First-principles data

RhCo (P3m1) | rSCAN | net moment 1.23 μB per atom
MnFeGe (P63/mmc), -1% biaxial strain in the (0001) plane | LAK | net moment 1.79 μB per atom
Fe3Pt2Ni3 (P-4m2) | LDA | net moment 1.36 μB per atom
hollandite-type manganese dioxide, spins ferromagnetic | r2SCAN | net moment 1.00 μB per atom
Cr3Re2B (P4132) | PBE | net moment 0.00 μB per atom
siderite (iron carbonate) (R-3c) | PBEsol (remark: not the ground state) | net moment 0.00 μB per atom
VNbO4 (I-4m2) | AM05 | net moment 0.31 μB per atom
Mn2OF3 (Imma) | r2SCAN | net moment 1.50 μB per atom
manganese chloride (P-3m1), on the lattice of TiCl2 | HSEsol | net moment 1.67 μB per atom
KNiAs3O9 (P-6c2) | r2SCAN | net moment 0.00 μB per atom
Li3Co4SbO8 (C2/m) | PBE+U | net moment 0.00 μB per atom
TiBiFe2O6 (R3), at 3 GPa | SCAN | net moment 0.01 μB per atom